Computed values

According to binary-encounter-Bethe (BEB) theory on G0W0 levels//ωB97X-D3(BJ), gaseous Co(CO)(NO)(OH2) (name: aqua(carbonyl)(nitrosyl)cobalt) (remark: not checked against measurements; spin-contaminated) has a total electron-impact ionization cross section at 8 eV of 0.0823 Å², a total electron-impact ionization cross section at 10 eV of 0.654 Å², a total electron-impact ionization cross section at 12 eV of 1.31 Å², a total electron-impact ionization cross section at 15 eV of 2.22 Å², a total electron-impact ionization cross section at 20 eV of 4.48 Å² and a total electron-impact ionization cross section at 30 eV of 8.24 Å².
According to binary-encounter-Bethe (BEB) theory on Hartree-Fock orbitals with an ωB97M-V threshold, gaseous Cu(OH)(iPr-amd) (name: (N,N'-diisopropylacetamidinato)(hydroxo)copper) (remark: not checked against measurements) has a total electron-impact ionization cross section at 8 eV of 0.0875 Å², a total electron-impact ionization cross section at 10 eV of 0.484 Å², a total electron-impact ionization cross section at 12 eV of 0.931 Å², a total electron-impact ionization cross section at 15 eV of 2.81 Å², a total electron-impact ionization cross section at 20 eV of 8.24 Å² and a total electron-impact ionization cross section at 30 eV of 16.9 Å².